| crystal | space group | method | remark | bulk modulus [GPa] |
|---|---|---|---|---|
| Zr2WSi2 | P4/mbm | HSE06 | - | 187 |
| NiZnGeO4 | Cmcm | PET-OMat-S (machine-learned potential) | not the ground state | 136 |
| AuYSi | Pnma, no. 62 | PBEsol | - | 113 |
| La2Lu2Te2SeS | P2/m | PBEsol | - | 73 |